DFT results

monoclinic gallium oxide, aluminum-vacancy pair (Al_Ga–V_O), Ga site: 6-fold O coordination, mean distance 2.00 Å, O site: 4-fold Ga coordination, mean distance 2.01 Å, net moment 0 μB (q = +2) and 1 μB (q = +1), metastable geometry for q = +1 | HSE06 hybrid DFT (remark: one charge is never the lowest (negative U); it has rearranged away from the named sites; the pair isn't bound at some charges) | transition level above valence band (+2/+1): 3.92 eV | transition level below conduction band (+2/+1): 0.29 eV
CO2 adsorbed on Rh(211) precovered with 5.6 CO per nm², 1.07 nm² cell | optB88-vdW//rev-vdW-DF2 (remark: the same calculation in rev-vdW-DF2 missed its lab check on clean surfaces) | adsorption energy (negative if bound): -0.41 eV
gas-phase reaction Al(N(CH3)2)2(Me-amd) → AlH(N(CH3)2)(Me-amd) + CH3NCH2, Me-amd: N,N'-dimethylacetamidinate | PBE0-D3(BJ) (remark: the same calculation in ωB97M-V missed its lab check on main-group barriers) | activation entropy at 298 K and 1 bar (one step): -7 J/(mol K)
orthorhombic palladium monosilicide (PdSi) in Pnma, free-standing [001] nanowire (d = 0.93 nm), modeled as a periodic Pd14Si14 cell of 28 atoms | RPBE on rescaled r2SCAN geometries (remark: this method missed its lab check on elements' work functions; partly reconstructed from the ideal cut) | work function: 4.33 eV
cubic germanium (Ge) in Fd-3m, substitutional S on the Ge site at the 30° Shockley partial dislocation, Burgers vector 1/6⟨112⟩, line along ⟨110⟩, glide plane (111), core structure: glide set, with its core atoms paired along the line, one defect per 16.1 Å of line | HSE06 on r2SCAN geometries (remark: not checked against measurements; an electronic state is unsure) | most stable charge state (at the core, Fermi level at mid-gap): 0.00 e | most stable charge state (in the bulk, Fermi level at mid-gap): 1 e | transition level above the bulk valence band (+2/+1, in the bulk): 0.33 eV | transition level above the bulk valence band (+1/0, in the bulk): 0.44 eV
In-Ga-O in the amorphous phase (In:Ga at. ratio 2:1), O atom (bonded to 4 In; 3.99 Å from the defect) at interstitial H (charge -1; as H on metal; nearest metals In at 2.0 Å, In at 2.0 Å, Ga at 3.0 Å, Ga at 3.2 Å and In at 3.5 Å) | r2SCAN meta-GGA (remark: such values missed their lab check; a learned potential made the glass; usually not the lowest form at this charge; includes a lasting rearrangement of the glass) | quadrupole coupling C_Q of ¹⁷O: 2.54 MHz | field-gradient asymmetry η: 0.21
gas-phase abstraction reaction of Sn(CH3)4 with CH3 to give Sn(CH2)(CH3)3 and CH4 | transition-state theory with Eckart tunneling on PW6B95-D3(BJ)//ωB97X-D3(BJ) | log10 of the rate constant in cm³ molecule⁻¹ s⁻¹ (100 °C, high-pressure limit): -17.0 | log10 of the rate constant in cm³ molecule⁻¹ s⁻¹ (200 °C, high-pressure limit): -16.1 | log10 of the rate constant in cm³ molecule⁻¹ s⁻¹ (300 °C, high-pressure limit): -15.4 | log10 of the rate constant in cm³ molecule⁻¹ s⁻¹ (400 °C, high-pressure limit): -14.8
hexagonal vanadium aluminum carbide (V2AlC) in P63/mmc, iron dopant on a carbon site (Fe_C) | PBEsol on r2SCAN geometries (remark: not checked against measurements) | solution energy (against bulk Fe and diamond): 4.53 eV
S-site-doped 2H-MoS2 (P63/mmc) with an atomic ratio Sb/(S + Sb) of 2.08% (7.7×10²⁰ cm⁻³), bulk layered material, ordered neutral dopants, lattice constants fixed at pristine r2SCAN+rVV10 values, SOC neglected | HSE06 on r2SCAN+rVV10 geometries (remark: not checked against measurements; its carriers are neither clearly free nor bound) | energy of the conduction valley at K relative to the band edge (undoped host): 0.001 eV | change on doping in the energy of the conduction valley at K relative to the band edge: 0.053 eV
fluorinated m-HfO2(-111) with 18.3 F/nm², reaction HfCl* + F* + HCl(g) → HfCl2* + HF(g) at a top Hf atom (originally bonded to 6 F; already out on the surface, 6.3 Å from its lattice site), after surface restructuring, in a cell of 1.31 nm² | RPBE//r2SCAN+rVV10 (remark: not checked against measurements; the surface has many rebuilt forms, and lower ones may exist; the surface is metastable, as it has a lower form) | reaction energy of the ligand's uptake: 0.32 eV
Ga-Zn-O in the amorphous phase (Ga:Zn at. ratio 1:1), O atom (bonded to 2 Ga and 2 Zn; 3.80 Å from the defect) at an O vacancy (charge +2; the missing O was bonded to 1 Ga and 2 Zn; nearest metals Zn at 1.9 Å, Ga at 2.4 Å, Zn at 2.4 Å, Ga at 2.7 Å and Zn at 2.8 Å) | r2SCAN meta-GGA (remark: such values missed their lab check; a learned potential made the glass) | quadrupole coupling C_Q of ¹⁷O: -1.67 MHz | field-gradient asymmetry η: 0.87
an N dangling bond (backed by three Ga) with Se in place of the N near the interface of SiO2 on the polar faces of Al0.25Ga0.75N, 1.1 Å into the Al0.25Ga0.75N from interface 2, the N face, (000-1), of Al0.25Ga0.75N against SiO2 | TASK (remark: one site in one model; shallow levels aren't counted; the defect moves or rebonds away from this site) | stable charge with the Fermi level at the VBM of Al0.25Ga0.75N: 2 e | stable charge with the Fermi level at the CBM of Al0.25Ga0.75N: 0.00 e